Calculations on Rb3BAs2 [C2/c, no. 15] (3 GPa) with r2SCAN (remark: without LO-TO splitting) yield a highest zone-center phonon of 1036 cm⁻¹.

Calculations on In3GaAl3P7 [R3m] with r2SCAN yield a volume of 22.7 Å³ per atom.

With r2SCAN, we obtain for HgCd2Sn2Te5 [Imm2, no. 44] (with the lattice vectors of HgPb2Sn2Te5) (remark: without LO-TO splitting) a highest zone-center phonon of 112 cm⁻¹.

Calculations on AgNi4Sn [F-43m, no. 216] with MACE-MPA-0 (machine-learned potential) yield a longitudinal speed of sound in a polycrystal of 4.486 km/s, a transverse speed of sound in a polycrystal of 2.125 km/s and an elastic Debye temperature of 299.2 K.

With HSE06, we obtain for Sn3SiCGe3 [Amm2, no. 38] (remark: doubtful: the cell and its end members may not have kept one structure) an energy of mixing from Si4CGe3 and Sn4CGe3 in the Amm2 structure of 24.05 meV/atom.

With LDA, we obtain for 3R-NbSe2 [R3m, no. 160] (uniaxially strained by -1.5% along [11-20], zero transverse strain) a density of states within about 0.2 eV of the Fermi level of 0.855 states/eV per atom, a mean Fermi velocity of 2.687 10⁵ m/s, an energy relative to the unstrained cell of 2.602 meV/atom and a uniaxial stress, positive in tension of -2.466 GPa.

With HSE06, we obtain for CuAg [P-3m1, no. 164] a density of states within about 0.2 eV of the Fermi level of 0.238 states/eV per atom.

Calculations on Rb2PdS2 [Immm, no. 71] (+1% uniaxial deformation along [100]) with r2SCAN (remark: without LO-TO splitting) yield a highest zone-center phonon of 314 cm⁻¹.

With PBEsol, we obtain for Ta3WCo2 [Fmm2] (remark: without LO-TO splitting) a highest zone-center phonon of 354 cm⁻¹.

Calculations on LiAl2BiO6 [R3, no. 146] with r²SCAN+D3(BJ) yield a highest zone-centre vibration of the computed cell of 721.5 cm⁻¹.

With r2SCAN, we obtain for PtNi2Cu3 [P-6m2, no. 187] a lowest optical phonon at the zone centre (negative if imaginary) of 45.13 cm⁻¹.

Calculations on Ca2AlVO6 [Fm-3m] with PBEsol (remark: doubtful) yield an electron effective mass of 1.13 electron masses.